Relaxed structures from a DFT study of an O vacancy near the interface of amorphous La2O3 on amorphous SiO2

They can include metastable forms and reference structures, such as a clean host or a free molecule. Learned potentials proposed many of the starting structures, and made any amorphous part.

A periodic cell (La36O123Si35, charge -2), relaxed in r2SCAN:
194
Lattice="11 0 0 0 11 0 0 0 26.0342" pbc="T T T"
Si 1.307 3.983 0.03
La 4.99 10.404 0.164
O 5.68 8.059 0.3
La 1.356 0.965 0.407
O 0.955 8.287 0.37
O 7.445 10.79 0.601
O 2.675 3.369 0.741
O 10.002 0.455 0.777
La 8.726 3.056 0.796
O 0.092 3.37 0.9
La 10.307 6.526 0.985
O 3.084 10.682 1.06
La 2.82 7.047 1.415
O 6.034 3.251 1.461
O 8.746 4.968 2.214
O 9.477 8.26 2.508
O 5.419 10.572 2.468
La 7.232 8.981 2.632
La 6.382 5.336 2.709
O 0.871 6.263 2.673
O 8.555 2.032 2.821
O 1.261 1.03 2.856
O 4.023 5.639 2.889
La 10.105 0.047 3.24
La 2.582 3.792 3.343
O 3.142 8.382 3.251
La 6.287 1.624 3.368
La 3.078 10.671 3.523
O 6.405 7.395 4.038
O 3.979 2.175 4.077
La 9.401 3.838 4.38
O 6.799 4 4.424
La 10.89 7.518 4.368
O 8.058 10.049 4.535
O 0.478 9.817 4.705
O 0.85 3.723 4.926
La 4.032 7.122 4.947
O 10.07 1.563 5.002
O 3.571 4.844 5.563
O 9.471 5.897 5.564
O 6.456 1.453 5.661
La 1.2 1.46 5.85
O 1.762 7.274 5.931
O 2.989 10.707 5.989
La 5.298 3.396 6.181
La 7.592 8.312 6.2
La 8.493 0.799 6.478
La 1.553 5.082 6.804
O 5.27 8.045 6.859
La 1.143 9.309 7.021
O 9.753 8.351 7.256
O 8.81 3.086 7.449
O 10.768 0.382 7.644
O 1.631 2.779 7.698
O 7.388 10.107 7.668
La 4.799 10.336 7.696
La 8.839 5.591 7.897
O 6.267 4.78 8.047
O 5.033 1.863 8.242
O 10.942 5.188 8.565
O 2.74 9.595 8.587
O 2.95 5.317 8.829
La 4.928 6.704 9.026
La 10.618 2.667 9.076
La 7.072 2.799 9.165
La 9.398 9.697 9.216
La 3.258 2.868 9.376
O 5.108 9.035 9.804
O 8.909 1.244 9.934
O 8.631 4.304 10.09
La 1.184 5.95 10.467
O 0.255 8.774 10.527
O 1.185 3.577 10.697
O 2.655 1.115 10.847
La 2.758 9.653 10.836
O 5.981 6.431 11.189
O 3.084 7.177 11.192
O 6.549 2.38 11.513
O 4.17 3.736 11.542
O 8.538 9.883 11.485
La 6.454 8.747 11.59
La 8.056 5.347 11.982
La 8.577 1.141 12.178
Si 5.424 3.127 12.401
O 4.916 10.44 12.426
La 2.05 2.474 12.532
O 10.721 6.189 12.636
La 10.268 8.702 12.631
La 4.268 6.034 12.798
O 0.025 1.432 13.016
O 1.552 9.664 13.091
O 8.877 3.378 13.238
O 6.027 4.373 13.218
O 1.951 4.91 13.269
O 4.672 2.002 13.359
O 8.216 7.537 13.427
Si 4.792 0.397 13.682
Si 0.593 5.559 13.848
O 5.696 7.662 13.91
O 9.517 10.67 14.056
Si 10.614 0.768 14.45
O 3.373 0.17 14.457
Si 2.074 10.185 14.503
Si 7.134 7.687 14.625
O 6.12 0.278 14.652
Si 9.456 3.483 14.723
O 10.721 4.524 14.763
O 1.005 6.809 14.881
O 0.914 0.107 15.22
O 9.976 2.039 15.305
O 2.549 8.893 15.389
O 3.572 6.351 15.457
O 7.341 9.072 15.483
O 8.261 4.028 15.708
Si 2.257 7.353 15.727
O 7.402 6.538 15.766
Si 6.748 10.488 15.921
O 5.658 4.716 16.335
Si 7.277 5.085 16.423
O 7.902 0.366 16.662
Si 4.25 5.428 16.658
O 3.06 4.375 17.026
O 5.536 10.309 16.997
O 2.071 7.325 17.345
O 0.998 2.821 17.913
O 4.476 6.446 17.904
Si 8.347 1.105 18.017
O 7.744 5.107 18.006
O 9.954 1.238 18.21
O 7.655 2.56 18.167
Si 2.393 3.559 18.249
Si 3.305 7.469 18.394
O 3.872 8.96 18.496
Si 5.166 9.913 18.505
O 3.512 2.459 18.632
Si 10.83 2.386 18.981
Si 8.197 3.871 18.955
O 9.805 3.661 19.197
O 6.438 9.145 19.201
O 7.81 0.323 19.316
O 4.775 0.238 19.361
O 1.962 4.515 19.507
Si 3.742 1.381 19.813
O 2.79 7.004 19.827
Si 7.569 9.937 20.063
O 2.323 0.71 20.206
O 9.012 9.219 20.274
O 7.524 4.013 20.425
Si 2.521 5.605 20.568
Si 0.919 1.231 20.887
O 4.35 2.247 21.047
O 3.932 4.968 21.046
O 10.938 10.948 21.081
O 0.351 8.336 21.234
Si 10.241 9.511 21.325
O 6.866 10.275 21.47
O 1.488 6.007 21.762
Si 4.358 3.644 21.866
Si 7.407 3.799 22.02
O 1.398 1.879 22.316
Si 1.333 7.564 22.28
O 2.863 8.149 22.26
O 7.967 2.334 22.472
O 5.834 3.874 22.454
O 8.155 4.974 22.81
O 9.55 9.521 22.772
Si 6.293 10.153 22.944
O 3.328 3.554 23.104
O 4.749 9.721 23.079
Si 3.866 8.417 23.483
Si 2.264 2.391 23.627
O 6.324 0.595 23.679
O 4.893 7.227 23.829
O 0.82 7.815 23.783
O 7.172 9.083 23.771
Si 7.557 1.663 23.91
O 8.981 7.167 23.857
Si 8.762 8.745 23.928
Si 8.337 5.718 24.245
O 8.788 0.821 24.549
O 3.185 1.468 24.561
O 1.202 3.158 24.599
O 0.955 10.389 24.703
O 7.04 2.771 24.921
O 3.042 8.723 24.853
O 6.899 6.02 24.959
Si 1.332 8.887 24.974
O 9.252 4.987 25.3
Si 5.524 6.819 25.301
O 9.214 9.293 25.374
La 4.809 3.446 25.644
Si 8.864 10.823 25.885
O 1.353 5.562 25.957
O 4.565 5.727 25.989

A periodic cell (La36O123Si35, charge -1, net moment 1 μB), relaxed in r2SCAN:
194
Lattice="11 0 0 0 11 0 0 0 26.0342" pbc="T T T"
Si 1.314 3.972 -0.001
O 4.601 5.699 0.039
La 4.939 10.46 0.128
O 0.931 8.233 0.338
La 1.421 0.92 0.411
O 5.746 8.021 0.373
O 7.494 10.786 0.644
O 2.676 3.366 0.718
O 10.041 0.467 0.775
La 8.723 3.055 0.769
O 0.098 3.415 0.913
La 10.34 6.475 0.897
O 2.997 10.378 1.089
La 2.845 7.1 1.337
O 6.21 3.414 1.496
O 8.801 5.018 2.197
O 9.57 8.296 2.534
La 7.29 9.007 2.528
O 5.398 10.501 2.523
O 0.958 6.139 2.567
La 6.435 5.421 2.679
O 8.561 2.036 2.848
O 1.327 1.017 2.895
O 4.079 5.763 2.921
La 10.098 0.095 3.232
La 6.238 1.664 3.239
La 2.636 3.906 3.208
O 2.712 8.302 3.383
La 3.121 10.594 3.457
O 3.961 2.312 4.135
O 6.389 7.519 4.065
La 9.533 3.944 4.24
La 0.233 7.614 4.171
O 6.899 4.143 4.481
O 8.083 10.139 4.483
O 0.96 3.757 4.803
O 0.471 9.921 4.803
O 10.169 1.671 5.008
La 4.021 7.159 4.958
O 6.361 1.475 5.582
La 1.344 1.577 5.607
O 3.564 4.981 5.632
O 9.938 5.841 5.64
O 3.069 10.704 5.998
La 5.305 3.471 6.102
O 1.785 7.385 6.085
La 7.448 8.444 6.107
La 8.432 0.933 6.335
La 1.428 5.144 6.731
O 5.271 8.125 6.899
La 1.314 9.496 7.016
O 8.737 3.044 7.548
O 1.567 2.75 7.624
O 7.379 10.284 7.62
La 4.864 10.486 7.708
O 10.587 0.17 7.773
La 8.799 5.566 7.811
O 8.854 7.881 7.907
O 6.258 4.912 8.076
O 5.044 1.962 8.247
O 10.917 5.151 8.59
O 2.815 9.785 8.654
O 2.901 5.359 8.853
La 10.607 2.646 9.043
La 4.843 6.751 9.024
La 7.028 2.903 9.23
La 9.289 9.809 9.18
La 3.195 2.914 9.318
O 5.203 9.088 9.824
O 8.905 1.311 10.055
O 8.532 4.511 10.138
La 1.164 5.983 10.425
O 0.167 8.565 10.563
O 1.15 3.578 10.67
O 2.643 1.15 10.841
La 2.812 9.724 10.877
O 6.125 6.53 11.14
O 3.182 7.217 11.137
O 4.18 3.75 11.502
O 8.5 9.781 11.451
O 6.538 2.356 11.568
La 6.368 8.809 11.712
La 8.037 5.301 12.132
La 8.544 1.112 12.24
Si 5.39 3.121 12.403
La 2.003 2.507 12.507
O 4.809 10.463 12.475
O 10.65 6.185 12.634
La 10.299 8.707 12.668
La 4.257 6.042 12.77
O 0.031 1.401 13.052
O 1.563 9.694 13.089
O 5.996 4.38 13.209
O 1.939 4.977 13.175
O 8.867 3.321 13.266
O 4.612 2.029 13.377
O 8.199 7.553 13.418
Si 4.738 0.432 13.735
Si 0.576 5.563 13.813
O 5.685 7.628 13.924
O 9.503 10.649 14.059
O 3.34 0.194 14.535
Si 10.609 0.735 14.481
Si 2.067 10.172 14.53
O 6.104 0.29 14.643
Si 7.13 7.684 14.638
Si 9.477 3.45 14.744
O 10.763 4.467 14.712
O 0.986 6.802 14.857
O 0.877 0.036 15.261
O 9.976 2.008 15.334
O 3.553 6.299 15.419
O 2.564 8.85 15.352
O 7.315 9.083 15.461
O 8.292 4.046 15.701
Si 2.255 7.317 15.712
O 7.425 6.534 15.76
Si 6.723 10.495 15.928
O 5.675 4.706 16.3
Si 7.287 5.081 16.43
Si 4.253 5.393 16.633
O 7.881 0.359 16.669
O 3.077 4.332 17.008
O 5.501 10.304 16.978
O 2.075 7.293 17.326
O 1.004 2.79 17.891
O 4.484 6.427 17.861
Si 8.339 1.091 18.031
O 7.746 5.098 18.006
O 9.947 1.219 18.201
O 7.654 2.551 18.163
Si 2.401 3.523 18.237
Si 3.312 7.435 18.38
O 3.872 8.927 18.481
Si 5.159 9.889 18.495
O 3.518 2.424 18.626
Si 10.834 2.365 18.968
Si 8.206 3.858 18.954
O 9.815 3.648 19.172
O 6.453 9.128 19.153
O 7.806 0.31 19.33
O 4.772 0.204 19.36
O 1.967 4.486 19.484
Si 3.736 1.347 19.812
O 2.818 6.956 19.813
Si 7.569 9.906 20.053
O 2.312 0.676 20.189
O 9.015 9.195 20.263
O 7.541 4.002 20.421
Si 2.517 5.566 20.563
Si 0.914 1.208 20.873
O 4.337 2.203 21.052
O 3.905 4.913 21.078
O 10.92 10.938 21.071
O 0.383 8.337 21.209
Si 10.247 9.489 21.313
O 6.841 10.199 21.455
O 1.47 5.986 21.735
Si 4.356 3.591 21.887
Si 7.416 3.781 22.016
O 1.394 1.86 22.297
Si 1.347 7.544 22.258
O 2.898 8.081 22.267
O 5.844 3.828 22.44
O 8 2.323 22.464
O 8.142 4.975 22.801
O 9.562 9.483 22.764
Si 6.3 10.119 22.945
O 4.758 9.685 23.119
O 3.359 3.47 23.15
Si 3.884 8.365 23.504
O 6.348 0.579 23.648
Si 2.254 2.326 23.63
O 0.809 7.81 23.751
O 7.19 9.068 23.784
Si 7.582 1.64 23.894
O 8.999 7.148 23.897
O 4.917 7.198 23.898
Si 8.778 8.727 23.937
Si 8.341 5.693 24.243
O 8.806 0.796 24.547
O 3.127 1.352 24.557
O 1.191 3.099 24.602
O 0.94 10.369 24.723
O 3.021 8.675 24.847
O 7.083 2.752 24.91
O 6.928 5.987 24.997
Si 1.32 8.862 24.953
O 9.278 4.94 25.269
Si 5.558 6.783 25.369
O 9.233 9.285 25.382
La 4.857 3.339 25.676
O 1.388 5.551 25.883
Si 8.898 10.819 25.891

A periodic cell (La36O123Si35, charge +2), relaxed in r2SCAN:
194
Lattice="11 0 0 0 11 0 0 0 26.0342" pbc="T T T"
Si 1.331 3.925 0.035
La 5.012 10.418 0.03
O 4.625 5.73 0.05
O 5.725 8.083 0.304
La 1.383 0.889 0.375
O 0.956 8.227 0.353
O 7.463 10.795 0.59
La 8.765 2.984 0.725
O 2.717 3.343 0.745
O 10.016 0.439 0.798
La 10.342 6.469 0.861
O 0.124 3.35 0.957
O 3.123 10.568 1.054
La 2.827 7.044 1.343
O 5.974 3.217 1.531
O 8.776 4.992 2.146
La 7.308 8.98 2.482
O 5.452 10.547 2.465
O 0.921 6.122 2.565
O 9.607 8.38 2.613
La 6.439 5.291 2.672
O 8.607 2.022 2.83
O 1.318 0.886 2.928
O 4.105 5.747 2.931
La 10.107 0.037 3.243
La 2.751 3.842 3.216
La 6.363 1.582 3.382
O 2.743 8.323 3.373
La 3.207 10.62 3.403
O 6.466 7.44 3.991
La 9.678 3.942 4.142
O 3.953 2.168 4.16
La 0.262 7.59 4.196
O 8.009 10.239 4.422
O 6.901 3.957 4.463
O 1.044 3.737 4.78
La 4.101 7.161 4.923
O 10.199 1.685 5
O 0.39 9.852 5.054
La 1.378 1.556 5.611
O 10.004 5.809 5.614
O 3.646 4.983 5.654
O 6.274 1.288 5.805
La 7.575 8.427 6.045
O 1.86 7.404 6.123
O 3.078 10.705 6.088
La 5.35 3.493 6.163
La 8.537 0.952 6.373
La 1.472 5.127 6.726
O 5.446 8.118 6.798
La 1.428 9.454 7.048
La 5.104 10.736 7.388
O 1.626 2.761 7.608
O 8.768 3.027 7.586
O 7.471 10.287 7.631
O 10.712 0.203 7.827
La 8.861 5.574 7.811
O 8.964 7.895 7.884
O 6.221 4.915 8.037
O 5.065 1.98 8.28
O 10.957 5.143 8.587
O 3.454 9.146 8.747
O 2.929 5.36 8.861
La 4.8 6.739 8.895
La 10.674 2.592 9.051
La 9.358 9.824 9.206
La 3.215 2.912 9.339
La 7.075 2.935 9.266
O 4.678 9.342 9.564
O 8.931 1.328 10.079
O 8.485 4.606 10.134
La 1.181 5.938 10.461
O 0.258 8.815 10.581
O 1.163 3.594 10.672
O 2.487 1.101 10.758
O 6.072 6.7 11.041
La 2.563 9.745 11.006
O 3.118 7.275 11.204
O 8.406 9.763 11.433
O 4.134 3.747 11.502
O 6.518 2.369 11.563
La 6.312 8.816 11.779
La 8.021 5.344 12.152
La 8.528 1.143 12.267
Si 5.366 3.137 12.392
O 4.723 10.465 12.441
La 1.978 2.521 12.524
O 10.6 6.243 12.63
La 10.23 8.747 12.725
La 4.185 6.066 12.8
O 0.035 1.413 13.068
O 5.968 4.43 13.15
O 1.877 5.007 13.121
O 8.854 3.357 13.236
O 1.494 9.691 13.16
O 4.59 2.035 13.355
O 8.107 7.628 13.377
Si 4.699 0.433 13.72
Si 0.534 5.605 13.807
O 5.639 7.695 13.889
O 9.497 10.663 14.047
O 3.294 0.22 14.512
Si 10.593 0.759 14.503
O 6.077 0.262 14.596
Si 7.074 7.718 14.648
Si 2.032 10.189 14.594
Si 9.442 3.48 14.734
O 10.73 4.497 14.691
O 0.968 6.838 14.836
O 0.843 0.061 15.304
O 9.929 2.032 15.313
O 3.521 6.306 15.408
O 2.551 8.869 15.386
O 7.284 9.101 15.472
O 8.247 4.069 15.667
O 7.378 6.534 15.711
Si 2.229 7.329 15.73
Si 6.687 10.521 15.933
O 5.639 4.717 16.277
Si 7.246 5.091 16.424
Si 4.216 5.392 16.636
O 7.847 0.394 16.651
O 3.041 4.331 16.992
O 5.458 10.338 16.966
O 2.046 7.287 17.334
O 0.981 2.795 17.904
O 4.455 6.43 17.854
Si 8.312 1.111 18.028
O 7.72 5.111 17.99
O 9.92 1.239 18.196
O 7.624 2.57 18.16
Si 2.38 3.526 18.239
Si 3.291 7.445 18.385
O 3.851 8.937 18.463
Si 5.134 9.904 18.488
O 3.507 2.44 18.63
Si 10.807 2.378 18.979
Si 8.179 3.875 18.953
O 6.438 9.138 19.122
O 9.784 3.659 19.184
O 7.784 0.317 19.322
O 4.756 0.211 19.366
O 1.959 4.5 19.481
Si 3.723 1.358 19.812
O 2.808 6.973 19.824
Si 7.558 9.903 20.026
O 2.298 0.691 20.192
O 9.007 9.204 20.256
O 7.503 4.021 20.423
Si 2.51 5.574 20.558
Si 0.906 1.21 20.887
O 4.322 2.209 21.064
O 3.899 4.925 21.081
O 10.91 10.943 21.096
O 0.376 8.338 21.215
Si 10.239 9.49 21.303
O 6.827 10.175 21.441
O 1.474 5.986 21.745
Si 4.343 3.603 21.881
Si 7.389 3.799 22.012
Si 1.342 7.543 22.25
O 1.419 1.821 22.336
O 2.889 8.102 22.272
O 7.975 2.347 22.485
O 5.822 3.836 22.477
O 8.117 4.987 22.814
O 9.563 9.457 22.766
Si 6.319 10.079 22.931
O 3.352 3.491 23.164
O 4.776 9.67 23.179
Si 3.885 8.345 23.498
Si 2.284 2.313 23.639
O 6.383 0.526 23.669
O 0.824 7.789 23.763
O 7.198 9.012 23.772
Si 7.574 1.636 23.894
O 4.914 7.159 23.869
Si 8.791 8.7 23.935
O 9.038 7.122 23.982
Si 8.35 5.67 24.257
O 8.832 0.847 24.568
O 3.209 1.394 24.6
O 1.212 3.042 24.65
O 0.977 10.347 24.732
O 3.05 8.646 24.874
Si 1.344 8.832 24.95
O 7.023 2.699 24.952
O 6.939 5.975 25.04
O 9.274 4.883 25.277
Si 5.571 6.807 25.337
O 9.229 9.287 25.382
La 4.836 3.458 25.581
O 1.386 5.506 25.916
Si 8.89 10.818 25.871

A periodic cell (La36O123Si35, charge +1, net moment 1 μB), relaxed in r2SCAN:
194
Lattice="11 0 0 0 11 0 0 0 26.0342" pbc="T T T"
Si 1.444 4.122 0.032
La 5.015 10.607 0.116
O 5.886 8.068 0.308
La 1.538 1.085 0.628
O 10.171 0.554 0.657
La 8.802 3.155 0.719
O 7.586 10.928 0.672
O 0.213 3.385 0.79
La 10.349 6.734 0.78
O 2.764 3.543 0.85
O 3.085 10.389 1.09
La 2.874 7.355 1.313
O 6.34 3.569 1.518
O 8.925 5.181 2.135
O 0.956 6.483 2.441
O 9.634 8.495 2.446
La 7.323 9.109 2.507
O 5.48 10.61 2.515
La 6.557 5.582 2.704
O 8.665 2.143 2.804
O 1.422 1.085 2.889
O 4.159 5.987 2.87
La 10.104 0.157 3.209
La 6.344 1.793 3.223
La 2.806 4.103 3.272
O 2.781 8.465 3.397
La 3.285 10.694 3.494
O 6.456 7.639 4.085
O 4.009 2.395 4.16
La 9.61 4.039 4.199
La 0.214 7.722 4.173
O 8.133 10.249 4.444
O 6.954 4.265 4.461
O 1.011 3.905 4.732
O 0.433 10.02 4.808
O 10.238 1.773 4.991
La 4.055 7.277 4.96
O 6.47 1.625 5.536
La 1.431 1.69 5.519
O 3.602 5.073 5.573
O 9.958 5.924 5.627
O 3.077 10.783 6.033
La 5.36 3.556 6.107
O 1.787 7.47 6.054
La 7.471 8.537 6.12
La 8.498 0.992 6.32
La 1.433 5.237 6.719
O 5.298 8.195 6.893
La 1.302 9.584 7.009
O 1.575 2.811 7.564
O 8.741 3.076 7.577
O 7.376 10.376 7.616
O 10.55 0.211 7.847
La 8.79 5.612 7.796
La 4.858 10.492 7.789
O 8.838 7.935 7.939
O 6.246 4.956 8.064
O 5.038 2.012 8.243
O 10.904 5.192 8.565
O 2.813 9.644 8.68
O 2.878 5.39 8.851
La 10.623 2.627 8.999
La 4.819 6.806 9.013
La 7.024 2.935 9.223
La 9.214 9.868 9.228
La 3.175 2.951 9.277
O 5.291 9.091 9.774
O 8.914 1.363 10.107
O 8.467 4.59 10.136
La 1.114 5.972 10.418
O 1.109 3.625 10.649
O 0.111 8.734 10.672
O 2.465 1.153 10.76
La 2.541 9.718 10.899
O 6.022 6.552 11.174
O 3.092 7.262 11.174
O 4.111 3.734 11.503
O 8.401 9.845 11.545
O 6.481 2.35 11.57
La 6.229 8.86 11.742
La 7.923 5.338 12.106
La 8.478 1.152 12.26
Si 5.325 3.107 12.404
La 1.978 2.534 12.464
O 4.556 10.438 12.473
O 10.546 6.249 12.63
La 10.158 8.735 12.737
La 4.164 6.041 12.772
O 5.93 4.368 13.204
O 1.811 4.995 13.169
O 1.34 9.754 13.203
O 0.035 1.587 13.336
O 8.845 3.307 13.325
O 4.53 2.008 13.362
O 8.043 7.534 13.399
Si 4.545 0.408 13.733
Si 0.485 5.65 13.805
O 5.513 7.647 13.945
O 9.363 10.855 14.229
O 3.143 0.26 14.551
Si 10.594 0.766 14.627
Si 6.975 7.673 14.619
Si 1.947 10.157 14.624
O 5.853 0.175 14.68
Si 9.382 3.62 14.772
O 10.632 4.637 14.785
O 0.909 6.884 14.836
O 2.556 8.815 15.346
O 7.244 9.07 15.415
O 3.332 6.072 15.507
O 0.762 10.986 15.455
O 10.051 2.253 15.644
O 8.134 4.059 15.694
O 7.231 6.52 15.736
Si 2.19 7.286 15.74
Si 6.463 10.362 15.946
O 5.515 4.587 16.187
Si 7.065 5.072 16.38
O 7.479 0.338 16.739
Si 4.093 5.155 16.687
O 5.277 9.935 16.969
O 3.176 3.925 17.235
Si 10.412 2.439 17.334
O 2.015 7.311 17.347
O 0.993 2.529 17.402
O 9.721 1.105 17.889
O 4.357 6.209 17.882
O 7.449 5.079 17.967
Si 8.093 1.013 18.052
O 9.731 3.719 18.051
O 7.474 2.492 18.267
Si 2.228 3.106 18.283
Si 3.216 7.219 18.446
Si 5.143 9.619 18.549
Si 8.219 3.867 18.712
O 3.91 8.614 18.784
O 2.923 1.822 18.97
O 6.571 9.002 19.082
O 7.832 0.234 19.406
O 1.62 4.109 19.414
O 4.762 10.968 19.351
O 2.566 6.573 19.742
Si 7.667 9.768 20.016
Si 3.676 0.902 20.089
O 9.162 9.142 20.189
O 8.23 4.041 20.316
Si 2.292 5.159 20.457
O 3.689 4.483 20.882
O 4.493 1.928 21.031
O 2.692 10.969 20.991
O 0.452 8.113 21.147
Si 10.34 9.294 21.319
O 0.138 10.722 21.322
O 6.965 9.976 21.433
Si 4.519 3.385 21.715
O 1.39 5.659 21.714
Si 7.644 3.832 21.826
O 6.025 3.907 21.822
Si 1.516 0.066 22.134
Si 1.433 7.244 22.125
O 3.014 7.744 22.155
O 8.082 2.377 22.409
O 1.694 1.58 22.702
O 9.581 9.232 22.735
O 8.153 5.026 22.783
O 4.785 9.608 22.905
Si 6.324 10.103 22.869
O 3.821 3.253 23.179
Si 4.036 8.218 23.32
O 6.357 0.612 23.457
O 1.515 10.098 23.465
O 0.918 7.533 23.629
Si 7.584 1.674 23.798
Si 2.606 2.332 23.828
O 5.153 7.17 23.792
O 7.18 9.171 23.869
Si 8.736 8.733 23.992
O 8.879 7.156 24.136
Si 8.311 5.636 24.28
O 8.803 0.825 24.471
Si 1.519 8.786 24.504
O 1.597 3.334 24.596
O 3.164 8.547 24.667
O 7.051 2.749 24.841
O 3.353 1.377 24.887
O 6.883 5.786 25.084
O 9.348 4.924 25.235
Si 5.614 6.81 25.348
O 9.283 9.384 25.362
La 4.96 3.52 25.775
Si 8.952 10.918 25.856
O 1.398 5.709 25.952
O 4.505 5.865 26.023
O 0.934 8.753 25.963

A periodic cell (La36O123Si35, charge +1, net moment 1 μB), relaxed in r2SCAN:
194
Lattice="11 0 0 0 11 0 0 0 26.0342" pbc="T T T"
La 4.948 10.377 0.091
O 5.803 8.014 0.276
O 0.957 8.14 0.327
La 1.397 0.814 0.456
O 7.449 10.819 0.575
La 8.766 2.936 0.727
O 0.185 3.189 0.687
O 10.01 0.427 0.771
O 2.794 3.336 0.845
La 10.393 6.357 0.825
O 3.035 10.315 1.107
La 2.861 7.03 1.355
O 6.216 3.262 1.544
O 8.874 4.929 2.152
O 0.98 6.047 2.535
La 7.318 8.97 2.475
O 5.417 10.55 2.455
O 9.561 8.285 2.562
O 8.658 2.018 2.839
La 6.546 5.336 2.778
O 1.351 0.915 2.896
O 4.189 5.727 2.919
La 10.105 0.032 3.256
La 2.766 3.856 3.288
La 6.393 1.533 3.409
O 2.744 8.256 3.391
La 3.163 10.565 3.476
O 4.092 2.226 4.123
O 6.457 7.492 4.053
La 0.256 7.555 4.147
La 9.658 3.885 4.206
O 7.977 10.262 4.378
O 7.011 4.068 4.543
O 1.03 3.677 4.829
O 0.404 9.834 4.852
O 10.194 1.634 5.026
La 4.06 7.129 4.956
O 3.594 4.928 5.606
O 10.043 5.79 5.623
O 6.378 1.439 5.744
La 1.335 1.53 5.713
O 3.037 10.694 6.009
La 5.34 3.457 6.148
O 1.832 7.35 6.067
La 7.443 8.542 6.094
La 8.515 0.961 6.432
La 1.436 5.135 6.731
O 5.287 8.164 6.875
La 1.3 9.425 7.028
O 8.768 3.07 7.569
O 1.517 2.775 7.694
La 8.808 5.595 7.733
O 7.384 10.318 7.671
La 4.848 10.53 7.726
O 10.56 0.097 7.768
O 8.872 7.915 7.856
O 6.269 4.931 8.07
O 4.993 2.007 8.294
O 10.91 5.234 8.59
O 2.784 9.8 8.689
O 2.898 5.428 8.866
La 4.843 6.811 9.01
La 10.589 2.787 9.156
La 7.023 2.932 9.21
La 9.263 9.831 9.217
La 3.168 2.984 9.352
O 5.214 9.14 9.784
O 8.915 1.357 10.092
O 8.568 4.512 10.114
La 1.14 6.092 10.419
O 1.131 3.732 10.741
O 0.136 8.686 10.656
O 2.51 1.239 10.869
La 2.656 9.814 10.903
O 6.104 6.604 11.115
O 3.134 7.326 11.19
O 4.142 3.837 11.527
O 6.521 2.455 11.562
O 8.455 9.877 11.552
La 6.277 8.907 11.695
La 7.976 5.373 12.053
La 8.49 1.2 12.26
Si 5.372 3.213 12.405
O 4.66 10.533 12.473
La 2.021 2.637 12.558
O 10.645 6.317 12.624
La 10.216 8.786 12.741
La 4.199 6.125 12.79
O 5.989 4.476 13.193
O 1.367 9.894 13.19
O 0.012 1.721 13.309
O 8.844 3.383 13.336
O 1.884 5.066 13.302
O 4.598 2.115 13.369
O 8.139 7.52 13.389
Si 4.621 0.514 13.726
Si 0.532 5.744 13.851
O 5.605 7.733 13.879
O 9.386 10.967 14.237
O 3.197 0.386 14.513
Si 10.593 0.914 14.616
Si 7.055 7.739 14.58
Si 1.96 10.332 14.609
O 5.935 0.306 14.675
Si 9.371 3.732 14.779
O 10.616 4.756 14.803
O 0.915 7.014 14.863
O 7.352 9.174 15.291
O 0.801 0.192 15.432
O 3.431 6.415 15.427
O 2.501 9.02 15.406
O 10.051 2.365 15.654
O 8.111 4.172 15.684
O 7.244 6.648 15.773
Si 2.187 7.481 15.755
Si 6.529 10.408 15.892
O 5.482 4.749 16.134
Si 7.046 5.183 16.376
Si 4.092 5.425 16.59
O 7.495 0.315 16.818
O 5.294 9.879 16.805
O 2.954 4.337 16.969
Si 10.409 2.536 17.351
O 0.987 2.672 17.45
O 2.036 7.419 17.367
O 9.732 1.192 17.909
O 4.396 6.377 17.858
O 9.695 3.812 18.037
O 7.391 5.127 17.971
Si 8.104 1.055 18.1
Si 2.263 3.423 18.12
O 7.458 2.531 18.234
Si 5.166 9.726 18.41
O 3.34 2.297 18.516
Si 3.247 7.359 18.466
Si 8.181 3.913 18.693
O 3.916 8.78 18.768
O 6.593 9.133 18.957
O 4.841 0.173 19.059
O 1.736 4.297 19.392
O 7.861 0.328 19.497
Si 3.767 1.218 19.647
O 2.68 6.715 19.8
Si 7.62 9.825 20.015
O 2.442 0.452 20.18
O 9.099 9.182 20.218
O 8.217 4.03 20.298
Si 2.333 5.319 20.525
O 4.478 2.043 20.837
O 3.671 4.6 21.059
O 0.354 8.144 21.209
O 0.127 10.747 21.238
Si 1.278 0.891 21.256
Si 10.294 9.359 21.334
O 6.777 9.883 21.377
Si 4.528 3.402 21.701
Si 7.658 3.797 21.811
O 6.043 3.894 21.823
O 1.388 5.807 21.761
O 2.886 7.935 22.244
Si 1.335 7.379 22.258
O 8.105 2.344 22.4
O 2.069 1.164 22.662
O 9.527 9.341 22.746
O 8.194 4.982 22.754
Si 6.292 10.034 22.88
O 4.734 9.646 23.106
O 3.917 3.076 23.175
O 6.419 0.549 23.418
Si 3.89 8.289 23.45
Si 7.601 1.629 23.783
Si 2.796 2.033 23.818
O 4.974 7.155 23.812
O 0.82 7.713 23.753
O 7.164 9.048 23.816
Si 8.743 8.675 23.967
O 8.944 7.094 24.056
Si 8.316 5.601 24.243
O 8.81 0.809 24.515
O 1.677 2.945 24.58
O 1.017 10.289 24.741
O 7.029 2.698 24.817
O 3.056 8.569 24.825
Si 1.357 8.764 24.941
O 3.622 1.247 24.962
O 6.857 5.805 24.972
O 9.252 4.824 25.254
Si 5.569 6.766 25.299
O 9.227 9.288 25.378
La 4.968 3.479 25.743
O 1.439 5.422 25.845
Si 8.872 10.818 25.851
Si 1.483 3.843 26.004
O 4.545 5.75 26.016
